With hybrid DFT (HSE06), we obtain for the rhombohedral BiCr₃(BO₃)₄ (112̄3) surface [No. 155] (top layer O (out of BO), then a half-occupied layer of B, Bi, a half-occupied layer of O, O, O (out of 3 O), a half-occupied layer of Cr, BO, 2 O, a half-occupied layer of O and Cr, from the bulk band edges) an IP of 6.5 eV.

Calculations on a gallium-on-silver antisite (Ga_Ag) in chalcopyrite AgGaTe₂ (in the growth that favours it most) with r2SCAN+rVV10 with HSE06 band edges (remark: further charges may be stable) yield a formation energy in the +2 charge state with the Fermi level at the valence band maximum of 0.07 eV, a formation energy in the +1 charge state with the Fermi level at the valence band maximum of 0.78 eV, a formation energy in the 0 charge state with the Fermi level at the valence band maximum of 1.38 eV, a formation energy in the -1 charge state with the Fermi level at the valence band maximum of 3.25 eV and a formation energy in the -2 charge state with the Fermi level at the valence band maximum of 4.43 eV.

With DFT (r2SCAN), we obtain for the tetragonal Zr₂₁S₈ (100) surface [No. 87] (top layer Zr, then S) an outward relaxation of surface Zr atoms relative to the slab center of 0.00 Å.

With r2SCAN+rVV10, we obtain for a neutral tin monovacancy (V_Sn) in rhombohedral PbSnTe₂ [No. 160] (Sn-rich) an energy of formation of 0.6 eV.